Calculated properties

Calculations on a Zn atom (bonded to 4 O; 2.44 Å from the defect) at interstitial H (charge -1; as a hydroxyl; nearest metals Zn at 2.4 Å, In at 2.6 Å, In at 3.0 Å, Ga at 3.2 Å and Ga at 3.2 Å) in amorphous InGaZnO4 of low density (5.24 g/cm³) with HSE06 on r2SCAN geometries (remark: such values missed their lab check; a learned potential made the glass; metals trap two of the electrons, and in HSE06 such forms are almost never as stable as charge +1; includes a lasting rearrangement of the glass) yield a ⁶⁷Zn C_Q of -25.6 MHz.